formula; system; theory; remark; total electron impact ionisation cross-section at 10 eV [Å²]; total electron impact ionisation cross-section at 12 eV [Å²]; total electron impact ionisation cross-section at 15 eV [Å²]; total electron impact ionisation cross-section at 20 eV [Å²]; total electron impact ionisation cross-section at 30 eV [Å²]; total electron impact ionisation cross-section at 50 eV [Å²]
gaseous 1,4-C6H4F2; name: 1,4-difluorobenzene; binary-encounter-Bethe (BEB) theory on Hartree-Fock orbitals with an ωB97M-V threshold; not checked against measurements; 0.105; 0.674; 1.54; 3.47; 7.34; 11.2
gaseous CuCl(CNMe); name: chloro(methyl isocyanide)copper; binary-encounter-Bethe (BEB) theory on Hartree-Fock orbitals with an ωB97M-V threshold; "not checked against measurements; its ionization threshold is unsure; Hartree-Fock's electronic state may differ from DFT's"; 0.276; 1.00; 2.14; 4.17; 7.47; 10.6
gaseous NbMe5; name: pentamethylniobium; binary-encounter-Bethe (BEB) theory on Hartree-Fock orbitals with an ωB97M-V threshold; "not checked against measurements; Hartree-Fock's electronic state may differ from DFT's"; 0.317; 1.12; 3.10; 8.05; 14.6; 19.7
gaseous GeH2(NH2)2; name: diaminogermane; binary-encounter-Bethe (BEB) theory on Hartree-Fock orbitals with an ωB97M-V threshold; not checked against measurements; 0.0803; 0.617; 1.62; 3.63; 6.61; 8.96
gaseous GaH2Et; name: ethyldihydridogallium; binary-encounter-Bethe (BEB) theory on Hartree-Fock orbitals with an ωB97M-V threshold; not checked against measurements; 0.0302; 0.404; 1.37; 3.58; 6.62; 9.05
gaseous PMe2(NCO); name: (isocyanato)dimethylphosphine; binary-encounter-Bethe (BEB) theory on Hartree-Fock orbitals with an ωB97M-V threshold; not checked against measurements; 0.211; 0.631; 1.53; 4.01; 8.17; 11.8
gaseous TaHF3; name: trifluorohydridotantalum; binary-encounter-Bethe (BEB) theory on Hartree-Fock orbitals with an ωB97M-V threshold; "not checked against measurements; Hartree-Fock's electronic state may differ from DFT's"; 0.105; 0.252; 0.585; 1.44; 3.62; 5.73
gaseous Zr(GeH3)Cl3; name: trichloro(germyl)zirconium; binary-encounter-Bethe (BEB) theory on Hartree-Fock orbitals with an ωB97M-V threshold; "not checked against measurements; Hartree-Fock's electronic state may differ from DFT's"; 0.0844; 0.486; 2.21; 6.72; 12.4; 16.5
gaseous OsO; name: osmium monoxide; binary-encounter-Bethe (BEB) theory on Hartree-Fock orbitals with an ωB97M-V threshold; "not checked against measurements; its ionization threshold is unsure; Hartree-Fock's electronic state may differ from DFT's; a ground state's spin is unsure; spin-contaminated; lacks the spin-orbit correction"; 0.171; 0.640; 1.53; 3.06; 5.05; 6.57
gaseous SeI2; name: selenium diiodide; binary-encounter-Bethe (BEB) theory on Hartree-Fock orbitals with an ωB97M-V threshold; not checked against measurements; 0.401; 1.73; 4.48; 8.27; 12.3; 14.5
gaseous S3; name: trisulfur; binary-encounter-Bethe (BEB) theory on Hartree-Fock orbitals with an ωB97M-V threshold; not checked against measurements; 0.0618; 0.964; 2.41; 4.95; 8.07; 10.2
gaseous BiPh3; name: triphenylbismuth; binary-encounter-Bethe (BEB) theory on Hartree-Fock orbitals with an ωB97M-V threshold; not checked against measurements; 1.32; 4.18; 8.83; 17.5; 30.2; 40.5
gaseous BCl2; name: boron dichloride; binary-encounter-Bethe (BEB) theory on Hartree-Fock orbitals with an ωB97M-V threshold; not checked against measurements; 0.140; 0.346; 0.989; 2.85; 5.45; 7.50
gaseous ZnCl(NMe2); name: chloro(dimethylamido)zinc; binary-encounter-Bethe (BEB) theory on Hartree-Fock orbitals with an ωB97M-V threshold; not checked against measurements; 0.341; 0.683; 2.00; 4.84; 8.96; 12.5
gaseous Hf(SiH3)Cl3; name: trichloro(silyl)hafnium; binary-encounter-Bethe (BEB) theory on Hartree-Fock orbitals with an ωB97M-V threshold; "not checked against measurements; Hartree-Fock's electronic state may differ from DFT's"; 0.0348; 0.416; 2.00; 6.44; 12.1; 16.2
gaseous Ti(SiCl3)Cl3; name: trichloro(trichlorosilyl)titanium; binary-encounter-Bethe (BEB) theory on Hartree-Fock orbitals with an ωB97M-V threshold; "not checked against measurements; Hartree-Fock's electronic state may differ from DFT's"; 0.00934; 0.244; 1.82; 7.49; 15.2; 21.4
gaseous ZrOI2; name: diiodooxozirconium; binary-encounter-Bethe (BEB) theory on Hartree-Fock orbitals with an ωB97M-V threshold; "not checked against measurements; Hartree-Fock's electronic state may differ from DFT's"; 0.0202; 1.11; 3.92; 7.88; 12.2; 14.9
gaseous [CuCl]2; name: copper monochloride dimer; binary-encounter-Bethe (BEB) theory on Hartree-Fock orbitals with an ωB97M-V threshold; "not checked against measurements; Hartree-Fock's electronic state may differ from DFT's"; 0.0485; 0.278; 1.35; 3.53; 6.57; 9.69
gaseous HfF(NMe2)3; name: tris(dimethylamido)fluorohafnium; binary-encounter-Bethe (BEB) theory on Hartree-Fock orbitals with an ωB97M-V threshold; "not checked against measurements; Hartree-Fock's electronic state may differ from DFT's"; 0.495; 1.40; 3.33; 8.73; 17.5; 25.2
gaseous OsS3; name: osmium trisulfide; binary-encounter-Bethe (BEB) theory on Hartree-Fock orbitals with an ωB97M-V threshold; "not checked against measurements; Hartree-Fock's electronic state may differ from DFT's"; 0.0609; 0.774; 2.94; 6.65; 11.1; 14.4
gaseous RuBr4; name: ruthenium tetrabromide; binary-encounter-Bethe (BEB) theory on Hartree-Fock orbitals with an ωB97M-V threshold; "not checked against measurements; Hartree-Fock's electronic state may differ from DFT's"; 0.212; 0.966; 3.64; 8.62; 14.6; 19.0
gaseous Zn(NCO); name: (isocyanato)zinc; binary-encounter-Bethe (BEB) theory on Hartree-Fock orbitals with an ωB97M-V threshold; not checked against measurements; 0.0951; 0.409; 1.14; 2.35; 4.38; 6.30
gaseous TaO(OH)2; name: dihydroxooxotantalum; binary-encounter-Bethe (BEB) theory on Hartree-Fock orbitals with an ωB97M-V threshold; "not checked against measurements; Hartree-Fock's electronic state may differ from DFT's"; 0.188; 0.398; 1.02; 2.77; 5.47; 7.89
gaseous AlCl2(OPh); name: dichloro(phenoxo)aluminium; binary-encounter-Bethe (BEB) theory on Hartree-Fock orbitals with an ωB97M-V threshold; not checked against measurements; 0.353; 1.06; 2.86; 7.43; 14.2; 20.1
gaseous TeMe(SMe); name: (methanethiolato)(methyl)tellurium; binary-encounter-Bethe (BEB) theory on Hartree-Fock orbitals with an ωB97M-V threshold; not checked against measurements; 0.762; 1.94; 4.00; 7.38; 11.8; 14.7
gaseous CoOI2; name: diiodooxocobalt; binary-encounter-Bethe (BEB) theory on Hartree-Fock orbitals with an ωB97M-V threshold; "not checked against measurements; its ionization threshold is unsure; Hartree-Fock's electronic state may differ from DFT's; a ground state's spin is unsure"; 0.0944; 0.970; 3.16; 6.39; 10.3; 13.0
gaseous RuOBr4; name: tetrabromooxoruthenium; binary-encounter-Bethe (BEB) theory on Hartree-Fock orbitals with an ωB97M-V threshold; "not checked against measurements; Hartree-Fock's electronic state may differ from DFT's"; 0.0328; 0.600; 3.30; 8.09; 14.3; 19.1
gaseous SnH(CF3); name: hydrido(trifluoromethyl)tin; binary-encounter-Bethe (BEB) theory on Hartree-Fock orbitals with an ωB97M-V threshold; not checked against measurements; 0.111; 0.547; 1.34; 2.62; 5.09; 7.38
gaseous pyrimidine; -; binary-encounter-Bethe (BEB) theory on Hartree-Fock orbitals with an ωB97M-V threshold; not checked against measurements; 0.0111; 0.381; 1.38; 3.38; 6.80; 9.99
gaseous WClBr; name: bromochlorotungsten; binary-encounter-Bethe (BEB) theory on Hartree-Fock orbitals with an ωB97M-V threshold; "not checked against measurements; Hartree-Fock's electronic state may differ from DFT's; a ground state's spin is unsure"; 0.169; 0.618; 2.46; 5.63; 9.28; 11.8
gaseous Ru(C2Me2)(CO)3; name: (2-butyne)tricarbonylruthenium; binary-encounter-Bethe (BEB) theory on Hartree-Fock orbitals with an ωB97M-V threshold; "not checked against measurements; Hartree-Fock's electronic state may differ from DFT's"; 0.506; 1.43; 3.11; 6.86; 13.7; 20.0
gaseous CuCl(OH2); name: aquachlorocopper; binary-encounter-Bethe (BEB) theory on Hartree-Fock orbitals with an ωB97M-V threshold; "not checked against measurements; its ionization threshold is unsure; Hartree-Fock's electronic state may differ from DFT's"; 0.239; 0.918; 1.97; 3.59; 5.97; 8.22